Compound & Space group & Theory & Result \\
\hline
RbFe(HPO₃)₂ & P6₃mc, #186 & r2SCAN+U & bulk/shear modulus ratio 1.77; longitudinal sound velocity 5.32 km/s; transverse sound velocity 3.02 km/s; average speed of sound 3.36 km/s; characteristic Debye temperature Θ 423 K; minimum lattice thermal conductivity κ_min 1.1 W/mK \\
Ba₂YPaO₆ & C2/m, #12 & r2SCAN shifted to the HSE06 gap & b-axis refractive index at 589 nm 1.95; refractive index (589 nm, nearly ⊥ bc plane) 1.95; principal index of refraction at λ = 589 nm with vibration direction 4° from c 1.97 \\
C₂₀H₁₅ClN₂O & P-1, #2 & r2SCAN+rVV10 & hole mass along an axis tilted 10° from [10−1] 0.91 m_e; hole mass along an axis tilted 6° from [101] 4.6 m_e; hole effective mass at 5° from the normal to the ac plane 17 m_e \\
Ag(C₆H₆N₄)(PF₆) & P-1, #2 & r2SCAN+rVV10 & elastic stiffness C11 63.0 GPa; elastic stiffness C12 46.9 GPa; elastic stiffness C13 14.4 GPa; elastic stiffness C22 48.6 GPa; elastic stiffness C23 19.7 GPa; elastic stiffness C33 33.2 GPa \\